Computed values

At the r²SCAN level, Ca on Hf's site next to W on Hf's site in monoclinic HfO2 (space group P21/c) (charge 0) (remark: such values missed their lab check, which had only other elements) shows an initial-state Hf 4f core-level binding energy shift relative to the pristine crystal for an atom 4.4 Å from the defect center of -0.10 eV and an initial-state Hf 4f core-level binding energy shift relative to the pristine crystal for an atom 4.5 Å from the defect center of -0.23 eV.